First-principles data

Task: estimate the r²SCAN result for CuIn5S8 (F-43m).
Answer: stiffness coefficient c$_{11}$ 97.8 GPa, stiffness coefficient c$_{12}$ 65.8 GPa and stiffness coefficient c$_{44}$ 42.6 GPa

Task: estimate the r²SCAN result for the 99Ru Mössbauer spectrum of Ru4RhPt4 (I4/mmm).
Answer: Ru Mössbauer shift δ (w.r.t. Ru metal) -0.14 mm/s, Ru quadrupole coupling constant -0.13 mm/s, V$_{zz}$(Ru) -1.63 ×10²¹ V/m² and Ru quadrupolar asymmetry parameter η$_{Q}$ 0.57

Q: What does r²SCAN give for Sr2PdZnAl6 (R-3)?
A: The unscreened Drude ħω_p is 3.36 eV, the minimum Drude plasma frequency over polarization directions is 3.10 eV, the lowest plasmon energy ħω_pl is 12.05 eV, the −Re(ε)/Im(ε) at a wavelength of 633 nm is 0.12, the α$_{s}$ (opaque sample) is 39 % and the visible light transmittance of a 10 nm film is 19 %.

Q: What does r²SCAN give for Ba2Zn4InAl3 (P-4m2) (remark: metallic, and in good metals electrons carry most of the heat)?
A: The K/G is 1.58, the speed of sound (longitudinal) is 4.25 km s⁻¹, the transverse elastic wave velocity v$_{t}$ is 2.49 km s⁻¹, the average acoustic velocity is 2.76 km s⁻¹, the Debye temperature is 288 K and the minimal lattice thermal conductivity (k$_{min}$) is 0.63 W m-1 K-1.